crystal & case & theory & remark & result \\
\hline
Si(100)-(2×1), with one Cl on each dimer atom & tetrakis(ethylmethylamido)hafnium adsorbed, 1.18 nm² cell & r2SCAN+rVV10 & an electron probably moves on adsorption; crowded by its periodic images & nearest-neighbor distance from the molecule's H to surface Cl 2.82 Å \\
low-cristobalite SiO2(101) carrying 4.9 surface-bound OCH3 species per nm² & reaction SiMe3(NMe2) → SiMe3* + NMe2* (opening one of the surface's Si-O bonds; SiMe3(NMe2) = (dimethylamino)trimethylsilane), 1.63 nm² periodic slab, gas held at 10 Pa & transition-state theory on optB88-vdW//r2SCAN+rVV10 & r2SCAN+rVV10 missed its lab check on sticking probabilities; a higher saddle may lie on the way; a lower, reacted state exists; an unconfirmed saddle; from a constrained structure, not a true saddle; with estimated vibrations & log10 of the rate constant from the adsorbed state in s⁻¹ at 250 °C -21.4 \\
clean (111) surface of copper & reaction Si(NCO)4 → Si(NCO)3* + NCO* at a full inhibitor layer of butanethiol (bound by BuSH → C4H9S* + ½ H2; 6.1 per nm²), 1.48 nm² periodic slab, gas held at 10 Pa & transition-state theory on rev-vdW-DF2//r2SCAN+rVV10 & not checked against measurements; from a constrained structure, not a true saddle; includes a rearrangement of the surface; the inhibitors move aside, over an unknown barrier; with estimated vibrations & log10 of the rate constant from the adsorbed state in s⁻¹ at 250 °C -45.4 \\
clean (110) surface of tungsten & reaction Hf(NMe2)4 → C8H23HfN4* + H* (by C-H scission; Hf(NMe2)4 = tetrakis(dimethylamido)hafnium) at a full inhibitor layer of butyltrihydroxysilane (bound by Si(nBu)(OH)3 → SiC4H11O3* + ½ H2; 5.4 per nm²), less one molecule per cell,, 1.48 nm² surface unit cell & r2SCAN+rVV10 & not checked against measurements; from a constrained structure, not a true saddle; the reference layer relaxed to a lower form & TS energy relative to separated reactants 4.25 eV; transition-state energy relative to the adsorbed state 4.87 eV; ΔE‡ shift of the TS level by the inhibitor (inhibited − uninhibited, best site on each) 7.87 eV \\
Ru(0001), with a quarter layer of O in hcp hollows (2×2) & reaction Ru(EtCp)2 → C14H17Ru* + H* (by C-H scission, with the H going to the surface's O; Ru(EtCp)2 = bis(ethylcyclopentadienyl)ruthenium) at a full inhibitor layer of (dimethylamino)trimethylsilane (bound by SiMe3(NMe2) → SiC3H9* + C2H6N*; 1.1 per nm²), 1.76 nm² cell & rev-vdW-DF2//r2SCAN+rVV10 & not checked against measurements; the inhibitors move aside, over an unknown barrier & adsorbed-product state energy with respect to the isolated reactants 0.98 eV \\
clean (100) surface of TiN & Mo(CO)6 adsorbed on a full inhibitor layer of methanethiol (bound by MeSH → CH3S* + ½ H2; 6.2 per nm²), 1.78 nm² periodic slab, gas held at 10 Pa & transition-state theory on rev-vdW-DF2//r2SCAN+rVV10 & not checked against measurements; with estimated vibrations & lg θeq for molecular adsorption at 250 °C, with no reactions considered -10.2 \\
clean (110) surface of molybdenum & reaction C3H9Si* → CH3* + C2H6Si* at a full inhibitor layer of chlorotrimethylsilane (bound by SiMe3Cl → SiC3H9* + Cl*; 2.0 per nm²), 1.54 nm² surface unit cell & transition-state theory on optB88-vdW//r2SCAN+rVV10 & r2SCAN+rVV10 missed its lab check on layers' densities and losses; with estimated vibrations & forward Arrhenius activation energy at 250 °C 0.41 eV; log10 of the first-order rate constant of the forward reaction in s⁻¹ at 250 °C 9.1; log10(forward TOF / s⁻¹) at 250 °C, without the back reaction 9.1 \\
La2O3(0001) (hexagonal, hydroxylated, 10.0 OH/nm²) & reaction MoCl5 → MoCl4* + Cl* at a full inhibitor layer of aniline (bound by aniline + OH* → C6H6N* + H2O; 3.3 per nm²), less one molecule per cell,, 1.20 nm² surface unit cell & rev-vdW-DF2//r2SCAN+rVV10 & not checked against measurements; a product has no bond to the surface, and might desorb; a surface atom is drawn up, over an unknown barrier; other bonds change too; the slab has a lower form; the surface has many forms, and lower ones may exist & adsorbed-product state energy with respect to the isolated reactants -3.25 eV \\
AlN(0001), with NH2 on three in four of the top Al atoms and NH3 on the rest, carrying the product of N-H* + Ru(acac)3 → N-Ru(acac)2* + Hacac & H2 adsorbed, 1.00 nm² cell, gas at 10 Pa & transition-state theory on optB88-vdW//r2SCAN+rVV10 & not checked against measurements; the polar slab has an unscreened field; the precursor's own reaction is doubtful & lg θeq for molecular adsorption at 250 °C, with no reactions considered -7.8 \\
a-HfO2 (6.7 OH/nm²) & reaction C8H11O3Si* + H* → C8H12O3Si at a full inhibitor layer of trimethoxy(phenyl)silane (bound by SiPh(OMe)3 + H* → SiC8H11O2* + CH4O; 2.5 per nm²), 1.19 nm² surface unit cell & transition-state theory on ωB97M-V//r2SCAN+rVV10 & r2SCAN+rVV10 missed its lab check on layers' densities and losses; one patch of a glass that a learned potential made; with estimated vibrations & Arrhenius activation energy for desorption of the gaseous product at 250 °C 1.43 eV; lg(k_des/s⁻¹) for gaseous product desorption, T = 250 °C 6.5 \\
bare Ir(111) & MoO2Cl2 adsorbed on a full inhibitor layer of (dimethylamino)trimethylsilane (bound by SiMe3(NMe2) → SiC5H14N* + ½ H2; 1.9 per nm²), less one molecule per cell,, 1.59 nm² cell & transition-state theory on r2SCAN+rVV10 & not checked against measurements; with estimated vibrations & Arrhenius activation energy for molecular desorption (400 °C) 2.52 eV; lg(A/s⁻¹) for desorption of the undissociated molecule, T = 400 °C 17.9; lg(k_des/s⁻¹), molecular desorption, T = 250 °C -6.4; lg(k_des/s⁻¹), molecular desorption, T = 400 °C -0.9; lg(k_des/s⁻¹), molecular desorption, T = 550 °C 2.5 \\
wurtzite CoO(0001) with 5.7 bridging OH per nm² (a model of cobalt's native oxide) & H2O adsorbed on a full inhibitor layer of (dimethylamino)trimethylsilane (bound by SiMe3(NMe2) + H* → SiC3H9* + C2H7N; 2.8 per nm²), 1.40 nm² cell, gas at 10 Pa & transition-state theory on rev-vdW-DF2//r2SCAN+rVV10 & r2SCAN+rVV10 missed its lab check on layers' densities and losses; includes a rearrangement of the surface; this method nearly closes the oxide's gap & lg θeq for molecular adsorption at 250 °C, with no reactions considered -8.8 \\
F-terminated amorphous Al2O3 (7.2 F nm⁻²) & reaction Mo(PhEt)2 → Mo(PhEt)* + PhEt (Mo(PhEt)2 = bis(ethylbenzene)molybdenum), 2.22 nm² periodic slab, gas held at 10 Pa & transition-state theory on HSE06-D3(BJ)//r2SCAN+rVV10 & r2SCAN+rVV10 missed its lab check on sticking probabilities; a higher saddle may lie on the way; a lower path may exist; a structure isn't fully relaxed; its electronic state is in doubt; one patch of a glass that a learned potential made; the saddle covers only part of the step; the slab has a lower form & log10 of the net rate per site in s⁻¹ at 150 °C, for this reaction in the absence of competing ones -17.2; log10 of the net rate per site in s⁻¹ at 250 °C, for this reaction in the absence of competing ones -12.9; log10 of the net rate per site in s⁻¹ at 350 °C, for this reaction in the absence of competing ones -10.9; log10 of the net rate per site in s⁻¹ at 450 °C, for this reaction in the absence of competing ones -9.4 \\
bare Co(0001) & reaction [C4H7O]* + Ru(tmm)(CO)3 → [C4H7O]Ru(tmm)(CO)2* + CO (Ru(tmm)(CO)3 = tricarbonyl(trimethylenemethane)ruthenium) at a full inhibitor layer of butanal (bound by butanal → C4H7O* + ½ H2; 6.1 per nm²), less one molecule per cell,, 1.47 nm² cell, gas at 10 Pa & transition-state theory on rev-vdW-DF2//r2SCAN+rVV10 & not checked against measurements; a structure isn't fully relaxed; from a constrained structure, not a true saddle; the final products' energy is unknown; the reference layer relaxed to a lower form; with estimated vibrations & log10 of the net rate per site in s⁻¹ at 150 °C, for this reaction in the absence of competing ones -47.1; log10 of the net rate per site in s⁻¹ at 250 °C, for this reaction in the absence of competing ones -38.4; log10 of the net rate per site in s⁻¹ at 350 °C, for this reaction in the absence of competing ones -32.4 \\
hydroxylated m-ZrO2(-111) with 4.5 bridging OH/nm² & reaction [C4H9S]* + MoO2Cl2 → Cl* + [C4H9S]MoO2Cl* at a full inhibitor layer of butanethiol (bound by BuSH + OH* → C4H9S* + H2O; 3.0 per nm²), 1.33 nm² surface unit cell & r2SCAN+rVV10 & not checked against measurements & overall reaction energy, separated reactants to separated products 0.10 eV \\
bare TiSi2(001) in the C54 phase & reaction MoCl5 → MoCl4* + Cl* at a full inhibitor layer of aniline (bound by aniline → C6H6N* + H*; 4.5 per nm²), 1.57 nm² periodic slab, gas held at 10 Pa & transition-state theory on r2SCAN+rVV10 & not checked against measurements; from a constrained structure, not a true saddle; other bonds change too; the adsorbed precursor is ionized, so this holds only at about one per cell; the inhibitors move aside, over an unknown barrier; the slab has a lower form; the top may be a constrained point on the way into the layer; with estimated vibrations & log10(ν / s⁻¹) of the reaction out of the adsorbed state at 400 °C 10.7; log10 of the rate constant from the adsorbed state in s⁻¹ at 400 °C -7.0 \\